Simulation summary

Compound & Space group & System & Functional & Remark & Result \\
\hline
Ge–H bond cleavage by F⁻ in the germanium cluster model GeH(GeH₃)F–H in aqueous solution & - & microsolvated by 3 extra waters, 1 mol/L etchant, direct reaction without forming an adduct, not the most favorable path found & PBE0-D3(BJ)/SMD//B3LYP-D4 & this method missed its lab check; ωB97M-V's barriers for Ge and SiGe are far above those from measured etch rates & Δ‡G at 25 °C (greatest increase from the reactants or any preceding local minimum) 163.7 kJ/mol \\
amorphous In-Zn oxide (In:Zn = 5:1) & - & O atom (neighbours In at 2.05 Å (which has 5 O), In at 2.16 Å (5 O), Zn at 2.16 Å (5 O), Zn at 2.30 Å (4 O); 2.85 Å from the defect) at an O vacancy holding one H (charge +1; as H on metal; the missing O was bonded to 2 In and 1 Zn; nearest metals Zn at 1.9 Å, In at 2.2 Å, In at 2.5 Å, Zn at 3.2 Å and In at 3.2 Å) & HSE06 on r2SCAN geometries & such values missed their lab check; a learned potential made the glass & NQCC C_Q for ¹⁷O 3.53 MHz; η_Q 0.74 \\
substitutional Ge_(1−x)Zn_x (Fd-3m, x = 3.12%, [Zn] = 1.4×10²¹ cm⁻³) & - & periodic neutral impurities, r2SCAN lattice of the undoped host, spin-orbit coupling neglected, conduction band minimum taken at the L point & TASK on r2SCAN geometries & the same calculation in HSE06 missed its lab check; the Fermi level is uncertain & doping-induced increase in optical bandgap 1.322 eV \\
gaseous Ni(EtCp)(SiH3) & - & - & ωB97M-V//ωB97X-D3(BJ) & the singlet is spin-contaminated, so the true gap may be twice this & S–T gap (E_singlet − E_triplet) 34.8 kJ/mol \\
porous organosilicate glass (SiCOH) with a CH3:Si ratio of 2:3 (Si₂₇C₁₈O₄₅H₅₄ model) & - & one NO molecule, in the limiting constriction of one cell, whose centre lies 2.6 Å from the nearest atom of the undistorted network, shortest contact 2.72 Å for N···H & transition-state theory on r2SCAN+rVV10 & not checked against measurements; the glass is a bond-switching model; the search can miss sites where the gas takes an electron or reacts; the top is approximate, as no saddle converged; uncertain by an order of magnitude or more; a real film may be far more permeable & log10 of that cell's dilute-gas permeability in mol/(m s Pa) at 25 °C -11.5; log10 of that cell's dilute-gas permeability in mol/(m s Pa) at 200 °C -12.0; log10 of that cell's dilute-gas permeability in mol/(m s Pa) at 400 °C -12.2 \\
amorphous mixed oxide of indium, gallium and zinc in the atomic proportions 2:3:1 & - & O atom (bonded to 3 Ga; 3.57 Å from the defect) at an O vacancy (charge 0; the missing O was bonded to 2 In and 2 Ga; nearest metals In at 1.9 Å, Ga at 1.9 Å, Ga at 2.4 Å, In at 2.4 Å and In at 3.6 Å) & HSE06 on r2SCAN geometries & such values missed their lab check; a learned potential made the glass & NQCC C_Q for ¹⁷O 4.58 MHz \\
a Ga vacancy near the interface of SiO2 on the polar faces of GaN & - & 6.0 Å into the GaN from interface 1, the Ga face, (0001), of GaN against SiO2, at a site bonded to 4 N & HSE06 & one site in one model & net spin magnetic moment in charge state 0 3 μ_B; closest N–N distance across the vacancy at charge 0 3.31 Å; maximum Hirshfeld spin moment on a single atom (N), charge state 0 0.68 μ_B \\
the aqueous cleavage of the Si-Si bond of Si(SiH3)F2-SiH3 (a cluster model of silicon) by water & - & 2 further explicit waters, in pure water, associative path & r2SCAN-D4/SMD//B3LYP-D4 & this method missed its lab check & relative Gibbs energy of the pre-reactive complex (25 °C, separated reactants as zero) 19.9 kJ/mol; G_rel of the Si–O bond-forming, H-transfer transition state TS1 (25 °C, zero at separated reactants) 52.0 kJ/mol; free energy ΔG of the reaction intermediate referenced to infinitely separated reactants (adduct, 25 °C) 25.4 kJ/mol; TS2 free energy relative to the sum of the isolated reactants (Si-Si breaking, transfer of 2 H, T = 25 °C) 85.4 kJ/mol; Gibbs energy ΔG of the post-reactive complex relative to the reactants at infinite separation (25 °C) -102.8 kJ/mol \\
amorphous InGaZnO4 of low density (5.24 g/cm³) & - & O atom (neighbours Ga at 1.85 Å (which has 5 O), Zn at 1.85 Å (4 O), In at 2.11 Å (5 O)), defect-free, quenched sample 7, 1 eV broadening, energy scale calibrated to ZnO's measured peak & LAK with a full core hole on r2SCAN geometries & such values missed their lab check; a learned potential made the glass & O K-edge absorption onset at a cross section of 0.25 Mb 532.38 eV; centre of gravity of the oxygen K-edge X-ray absorption spectrum over 528–548 eV 538.25 eV; X-ray absorption peak energy E_p (O K edge, 1st of 2 peaks) 535.8 eV; energy of the 2nd of 2 peaks in the O K-edge XANES 544.6 eV \\
HfZrO₄ & Pc & tungsten substituting for hafnium next to an oxygen vacancy, polar orthorhombic phase, Hf and Zr in alternate (001) planes, charge 0, spin 1, on the O site with 2 Hf and 2 Zr at a mean 2.19 Å, about C1 symmetry, nucleus: Hf with 7 O at 2.05 to 2.25 Å, 3.49 Å from the atom with the most spin & r2SCAN on HSE06 geometries & - & N↑ − N↓ in the atom's Voronoi cell 0.005 electrons \\
unsupported 6-cation-layer HfO₂ (001) slab cleaved from the antipolar Pbca phase & - & indexed to 10.0 Å × 5.2 Å × 5.0 Å, uncovered surfaces, 1 La for Hf and 1 H_i per 52 Å² of cell area, dopants in the subsurface cation layer & r2SCAN on r2SCAN+rVV10 geometries & the same calculation in r2SCAN+rVV10 missed its lab check; includes a move of the H to the surface; includes a rearrangement of a face with the dopants in the middle & La segregation energy with respect to the middle of the slab (negative values favour segregation) -1.114 eV per La \\
gaseous Sn(O2CH)2 & - & name: bis(formato)tin & G0W0@ωB97X-D3(BJ)//ωB97X-D3(BJ) & not checked against measurements & ionisation energy of occupied level 14, counted from the highest, degenerate levels grouped 33.8 eV \\
amorphous mixed oxide of indium, gallium and zinc in the atomic proportions 2:1:3 & - & O atom (bonded to 3 In and 1 Zn; to 3 In and 2 Zn without the defect; 2.33 Å from the defect) at an O vacancy (charge +2; the missing O was bonded to 3 In and 1 Ga; nearest metals In at 2.2 Å, In at 2.3 Å, In at 2.5 Å, Ga at 2.6 Å and Ga at 3.1 Å) & HSE06 on r2SCAN geometries & such values missed their lab check; a learned potential made the glass; the sign means little, as η is near 1 & NQCC C_Q for ¹⁷O -2.44 MHz \\
gaseous CHCl2I & - & name: dichloroiodomethane & binary-encounter-Bethe (BEB) theory on G0W0 levels//ωB97X-D3(BJ) & not checked against measurements & total electron ionization cross section at 100 eV 13.5 Å²; total electron ionization cross section at 200 eV 10.2 Å²; total electron ionization cross section at 500 eV 5.74 Å²; total electron ionization cross section at 1000 eV 3.42 Å² \\
the reaction TiBr4* → TiBr3* + Br* on Al-terminated γ-TiAl(110) precovered with 6.6 C2H5 per nm² & - & 1.37 nm² cell & RPBE//rev-vdW-DF2 & the barrier may be too high, as the path starts above the reactants' lowest state; the surface itself rearranges; may include the slab's own magnetism; the layer rearranges into a higher form than its reference, and a lower one may exist; may include a further rebuilding of the surface & E_TS relative to the gas-phase reactant 3.21 eV \\
H_i near the HfO₂/InAs(001) interface with In termination & - & 2.1 Å into the InAs from interface 1, the upper cation-terminated (001) face of InAs against HfO2, bonded to 1 As at charge +1, bonded to 1 In at charge -1, Fermi level at the VBM of InAs, against H2 molecules & HISS & one site in one model; not checked against measurements & formation energy of the +1 charge state -0.22 eV; formation energy of the 0 charge state 1.12 eV; formation energy of the -1 charge state 2.20 eV \\
zinc-blende InP & - & phosphorus-on-indium antisite defect next to silicon substituting for indium, charge +2, spin 1/2, about Cs symmetry, nucleus: In with 4 P at 2.54 to 2.62 Å, 2.62 Å from the atom with the most spin, mean of 2 alike & HSE06 & the isotropic part lacks core polarization & indium-115 isotropic HFC constant -54.7 MHz; axial component of the ¹¹⁵In hyperfine tensor, (A∥ − a_iso)/2 1.01 MHz \\
the reaction Al(N(CH3)2)2Br* → Al(N(CH3)2)2* + Br* on Al-terminated D023-ZrAl3(110) & - & - & harmonic transition-state theory on rev-vdW-DF2 & this method missed its lab check on barriers & base-10 logarithm of the forward reaction rate constant in s⁻¹ at 200 °C 10.9; base-10 logarithm of the forward reaction rate constant in s⁻¹ at 300 °C 11.2; base-10 logarithm of the forward reaction rate constant in s⁻¹ at 400 °C 11.5; log₁₀(k_−1/s⁻¹), reverse step, per site with θ = 1 for each reacting adsorbate, T = 300 °C 10.2; log10 of the reactive uptake coefficient per gas-surface collision at T = 300 °C 0.0 \\
tungsten interstitial in amorphous Zr₂Al₂O₇ & - & q = 0, ensemble mean over amorphous models, lowest-energy site in each & r2SCAN & a learned potential made the glass; an electronic state is unsure & net Bader charge of W 1.31 e; net spin moment 0.0 μ_B \\
amorphous mixed oxide of indium, gallium and zinc in the atomic proportions 5:1:3 & - & O atom (neighbours Zn at 1.99 Å (which has 3 O), In at 2.13 Å (5 O), In at 2.25 Å (6 O), In at 2.41 Å (5 O); 2.51 Å from the defect) at an O vacancy (charge 0; the missing O was bonded to 2 In and 2 Zn; nearest metals Zn at 1.6 Å, Zn at 1.7 Å, In at 2.0 Å, In at 2.3 Å and Ga at 3.3 Å) & r2SCAN ΔSCF & not checked against measurements; a learned potential made the glass; the structure isn't a minimum in HSE06 & oxygen 1s core-level binding energy minus its mean value in the film without defects -0.55 eV \\
3C-SiC & F-43m & carbon-on-silicon antisite defect next to nitrogen substituting for carbon, lowest formation energy configuration for each q & r2SCAN & not checked against measurements & (+1/0) donor level above the valence band 1.33 eV; d(E_T − E_V)/dp, +1/0 level 6 meV/GPa; pressure dependence of the (+1/0) level depth below E_C, d(E_C − E_T)/dP -9 meV/GPa \\
Be-for-Ga substitution at the (21-30) 180° domain wall of wurtzite-structure GaN & - & stepped IDB* (a kink each 2½ cells), propagating through movement of those kinks, net defect charge -1, one defect in each 87 Å² of wall & LDA on r2SCAN+rVV10 geometries & not checked against measurements; uncorrected for its images' field, which can attract the wall & easier-direction activation barrier for a domain-wall step across the defect 1.103 eV; activation energy for the domain wall to step through the defect (harder direction) 1.104 eV; highest overall energy barrier for domain-wall motion past the defect in the easier direction 1.280 eV; highest overall energy barrier for domain-wall motion past the defect in the harder direction 1.281 eV \\
Mo replacing Si at the (131) twin boundary in C54-phase TiSi₂ & - & area per solute 0.73 nm², axis convention a < b < c & RPBE & not checked against measurements; the solute relaxes over 1 Å off that site & energy change on moving the solute from a substitutional site in bulk TiSi₂ to the most stable segregation site -0.97 eV \\
wurtzite AlN & P6₃mc & silicon substituting for aluminum next to a nitrogen vacancy, charge +1, spin 1/2, about Cs symmetry, nucleus: Al with 4 N at 1.87 to 1.92 Å, 3.09 Å from the atom with the most spin, mean of 2 alike & DD-PBE0 on HSE06 geometries & the isotropic part lacks core polarization & isotropic hyperfine parameter a for ²⁷Al 12.2 MHz; ²⁷Al anisotropic hyperfine constant b (A∥ = a + 2b) 1.14 MHz \\